First-principles data

Formula & Symmetry & Case & Method & Remark & Result \\
\hline
In-Ga-Zn oxide (amorphous, 4:1:1 metal atomic ratio) & - & O atom (bonded to 1 In and 2 Ga; 3.75 Å from the defect) at interstitial H (charge -1; as H on metal; nearest metals Ga at 1.6 Å, Zn at 1.8 Å, In at 2.5 Å, Zn at 2.7 Å and Ga at 3.1 Å) & DFT (r2SCAN) & not checked against measurements; a learned potential made the glass; usually not the lowest form at this charge; includes a lasting rearrangement of the glass; without the cell's charged background, about 0.2 eV higher per unit of positive charge; with the core hole its sign may differ & initial-state O 1s binding-energy shift (relative to its element's mean in the defect-free film) 0.31 eV; initial-state O 1s binding-energy shift (relative to the same atom without the defect) 0.06 eV \\
InP (F-43m) with Al on 6.25% of the In sites (1.2×10²¹ cm⁻³) & - & periodic array of neutral dopants, at the undoped r2SCAN+rVV10 lattice, site symmetry -43m & DFT (r2SCAN) & not checked against measurements & mean nearest-neighbor distance of Al 2.399 Å; displacement of Al from the lattice site 0.00 Å; mean nearest-neighbor distance of the replaced atom in the undoped host 2.549 Å \\
gaseous MoO2(NEt2) & - & name: (diethylamido)dioxomolybdenum & binary-encounter-Bethe (BEB) theory on G0W0 levels//ωB97X-D3(BJ) & not checked against measurements & peak total electron-impact ionization cross section 21.6 Å²; electron energy at the peak of the ionization cross section 80 eV \\
ordered Hf$_{0.5}$Zr$_{0.5}$O$_2$ & Pc & Sc–N defect pair (Sc$_{Hf}$–N$_{O}$), polar orthorhombic phase, Hf and Zr in alternate (001) planes, charge +1, spin 1/2, on the O site with 2 Hf and 1 Zr at a mean 2.11 Å, about C1 symmetry, nucleus: Zr with 6 O at 2.04 to 2.24 Å and 1 N at 2.21 Å, 2.21 Å from the atom with the most spin & PBEsol on HSE06 geometries & the isotropic part is numerically unsure by about 3 MHz; the isotropic part lacks core polarization & isotropic ⁹¹Zr hyperfine coupling a 6.49 MHz \\